{"compound": "orthorhombic Ga6V2Hf3", "space_group": "Pmmn, #59", "system": "(011) surface plane", "method": "r²SCAN", "work function [eV]": 4.29}
{"compound": "tetragonal Hg2Mg", "space_group": "I4/mmm, #139", "system": "(211) surface plane", "method": "PBEsol", "work function [eV]": 4.10}